compound; space group; case; functional; remark; activation energy of diffusion with equilibrium vacancies (Au-rich) [eV]; activation energy of diffusion with equilibrium vacancies (Al-rich) [eV]
purple plague (AuAl2); Fm-3m, #225; vacancy-mediated migration of Co, substitutional on the Al site, paired with an Al vacancy, chemical potentials limited by the elemental phases or spontaneous vacancy formation, competing compounds neglected; PBEsol on r2SCAN geometries; "the same calculation in r2SCAN missed its lab check; diffusion in real samples may be far faster"; 1.95; 2.63